Calculated properties

| crystal | symmetry | method | result |
|---|---|---|---|
| LaNiSb | P63mc | DFT (r2SCAN) | formation energy -0.97 eV per atom |
| HgCdPBr | Pmma | r2SCAN+rVV10 | nearest neighbours (Hg–P) 2.40 Å; nearest neighbours (Cd–P) 2.51 Å; nearest neighbours (Cd–Br) 2.72 Å |
| C16H10AgF6N4O2Sb | P-1 | r2SCAN+rVV10 | energy above hull 275 meV/atom; cohesive energy 5.06 eV/atom; density 2.25 g/cm³; formation energy with spin-orbit coupling -0.486 eV/atom |
| FrInTe | Cmcm | r2SCAN+rVV10 | band centre from the Fermi level (filled shells, Te 5p) -2.43 eV |
| Pd6CuSb | P4/mmm | DFT (r2SCAN) | interband ε2 (3 eV) 12; interband ε2 (5 eV) 5.9 |
| CaFeNb2N4 | Cmcm | DFT (r2SCAN) | field gradient Vzz (Ca) 2.89 ×10²¹ V/m²; field gradient's asymmetry (Ca) 0.16; quadrupole coupling size (Ca) 2.85 MHz; highest NQR line (Ca) 0.608 MHz; field gradient Vzz (Fe) 3.64 ×10²¹ V/m²; field gradient's asymmetry (Fe) 0.85 |
| Sc6C3S2 | C2/m | DFT (r2SCAN) | elastic constant (C44) 76.0 GPa; elastic constant (C55) 79.4 GPa; elastic constant (C66) 85.0 GPa; elastic constant (C15) -8.7 GPa; elastic constant (C25) 10.0 GPa; elastic constant (C35) 0.3 GPa |
| NaAgMoBr6 | P-31c | r2SCAN+U+rVV10 | field gradient Vzz (Na) 0.154 ×10²¹ V/m²; field gradient's asymmetry (Na) 0.00; quadrupole coupling size (Na) 0.386 MHz; highest NQR line (Na) 0.193 MHz; field gradient Vzz (Ag) -0.53 ×10²¹ V/m²; field gradient's asymmetry (Ag) 0.00 |